Calculated properties

According to r²SCAN+rVV10, a free-standing (101) film of 8 cation layers cut from tetragonal (P42/nmc) HfO2 (indexed on a 3.6 × 3.6 × 5.2 Å cell, with 4 × (O replaced by 2 F) on each face per 45 Å² cell) (remark: not checked against measurements; it may have no barrier to the lower form; only metastable; the k-mesh can miss a band edge) has an electron affinity χ referenced to the bulk CBM on the side with the higher vacuum level of 3.08 eV and an electron affinity from the bulk CBM at the surface with the lower vacuum level of 2.93 eV. At the r²SCAN+rVV10 level, an antipolar Pbca ZrO₂ (001) slab in vacuum (8 cation layers) (10.1 x 5.3 x 5.1 Å reference cell for hkl, uncovered surfaces) (remark: not checked against measurements; the k-mesh can miss a band edge) shows an electron affinity from the bulk CBM, averaged over both surfaces of 2.86 eV.